[r²SCAN+D3(BJ)] AgO5Te2 [C2/c, #15]: electronic DOS in a window of about ±0.4 eV centered on the Fermi energy = 0.245 states/eV per atom
[r2SCAN meta-GGA] ordered Sr0.75Ca0.25Ag2 [C2, #5]: electronic DOS in a window of about ±0.4 eV centered on the Fermi energy = 0.374 states/eV per atom
[r2SCAN meta-GGA] Fe14MnSi [Cmmm, #65], +2.25% [100] uniaxial strain: electronic DOS in a window of about ±0.4 eV centered on the Fermi energy = 0.686 states/eV per atom, spin polarization near E_F = -9.01 %, maximum local spin moment = 2.570 μB
[GGA-PBEsol] Ag3Cu3Pt [Cmcm, #63], -0.5% equibiaxial strain in (100): electronic DOS in a window of about ±0.4 eV centered on the Fermi energy = 0.294 states/eV per atom, total energy per atom referenced to zero strain = 0.446 meV per atom, direction-averaged in-plane stress σ_ip (positive for tension) = -0.958 GPa
[r2SCAN meta-GGA] TaW3Si8 [C2/m], +1.2% shear strain between [001] and [010]: electronic DOS in a window of about ±0.4 eV centered on the Fermi energy = 0.197 states/eV per atom, total energy per atom referenced to zero strain = 1.203 meV per atom, shear stress = 2.335 GPa
[r2SCAN meta-GGA] Al6Cr6Mn [Immm, #71], fixed MnCr6Ga6 cell: electronic DOS in a window of about ±0.4 eV centered on the Fermi energy = 0.638 states/eV per atom, maximum local spin moment = 3.844 μB
[r2SCAN meta-GGA] ScTiPbN [P-6m2]: electronic DOS in a window of about ±0.4 eV centered on the Fermi energy = 0.539 states/eV per atom, relative energy vs. the P-3m1 ordering with 0% heteroatomic pairs = 15.94 meV per atom
[r2SCAN meta-GGA] AgBaBiPdSb [Pma2, #28], under an applied pressure of 4.5 GPa: electronic DOS in a window of about ±0.4 eV centered on the Fermi energy = 0.367 states/eV per atom
[GGA-PBEsol] HfNi2Ru6Sc3 [R3m, #160]: electronic DOS in a window of about ±0.4 eV centered on the Fermi energy = 0.901 states/eV per atom
[GGA-PBEsol] Ga3Hf5 [P6_3/mcm, #193]: electronic DOS in a window of about ±0.4 eV centered on the Fermi energy = 0.765 states/eV per atom
[GGA-PBEsol] Cr3O8Zn3 [R-3m, #166], fixed Mo3Zn3O8 cell: electronic DOS in a window of about ±0.4 eV centered on the Fermi energy = 0.419 states/eV per atom, spin polarization near E_F = 98.54 %, maximum local spin moment = 2.464 μB
[TM] GeIn2SnTe4 [P1, #1]: electronic DOS in a window of about ±0.4 eV centered on the Fermi energy = 0.394 states/eV per atom
[HSE06 hybrid DFT] NbRu5NiAl5 [I-4m2]: electronic DOS in a window of about ±0.4 eV centered on the Fermi energy = 0.281 states/eV per atom, Voigt–Reuss–Hill shear modulus = 126.4 GPa, Young's modulus (Voigt–Reuss–Hill average) = 319.2 GPa, elastic tensor component C11 = 395.9 GPa, elastic tensor component C12 = 137.2 GPa, elastic tensor component C13 = 138.4 GPa
[HSE12s] AsSb [Imm2, #44] (remark: doubtful): electronic DOS in a window of about ±0.4 eV centered on the Fermi energy = 0.085 states/eV per atom
[r2SCAN meta-GGA] Ni7PdPtRu3 [Fmmm, #69], fixed Fe3PtPdNi7 cell: electronic DOS in a window of about ±0.4 eV centered on the Fermi energy = 1.590 states/eV per atom
[r²SCAN+SOC] CmPd3 [Pm-3m, #221]: electronic DOS in a window of about ±0.4 eV centered on the Fermi energy = 0.475 states/eV per atom, maximum local spin moment = 6.585 μB, maximum on-site orbital magnetic moment (absolute value) = 0.214 μB
[r2SCAN meta-GGA] Ca2In9La [I4/mmm, #139], I4/mmm chemical order, 56% hetero-pairs: electronic DOS in a window of about ±0.4 eV centered on the Fermi energy = 0.475 states/eV per atom, ΔE relative to the P4/mmm configuration = 3.076 meV per atom
[HSE06 hybrid DFT] Co8NbTaW2 [P3m1, #156]: electronic DOS in a window of about ±0.4 eV centered on the Fermi energy = 0.693 states/eV per atom
[r2SCAN meta-GGA] Al7Cu2Pt5 [Cmmm, #65], fixed Ni5Cu2Al7 cell: electronic DOS in a window of about ±0.4 eV centered on the Fermi energy = 0.226 states/eV per atom
[DFT-LDA] PtSi [Pmmn, #59]: electronic DOS in a window of about ±0.4 eV centered on the Fermi energy = 0.271 states/eV per atom
[r2SCAN meta-GGA] pyrite-type PdS2 [Pa-3], at 4 GPa: electronic DOS in a window of about ±0.4 eV centered on the Fermi energy = 0.537 states/eV per atom
[GGA-PBEsol] ZrTiMo2Si2 [Pmn21], on the lattice of HfZrMo2Si2: electronic DOS in a window of about ±0.4 eV centered on the Fermi energy = 0.530 states/eV per atom, Voigt–Reuss–Hill shear modulus = 94.45 GPa, Young's modulus (Voigt–Reuss–Hill average) = 237.7 GPa, Hill-averaged Poisson ratio = 0.258, polycrystalline longitudinal elastic wave velocity v_l = 6.645 km/s, v_t (polycrystal) = 3.795 km/s
[GGA-PBEsol] Ag2GeS3 [P1, #1]: electronic DOS in a window of about ±0.4 eV centered on the Fermi energy = 0.399 states/eV per atom, ΔE relative to the Imm2 configuration = 99.73 meV per atom
[DFT-LDA] MgO10 [P4/mmm, #123]: electronic DOS in a window of about ±0.4 eV centered on the Fermi energy = 0.711 states/eV per atom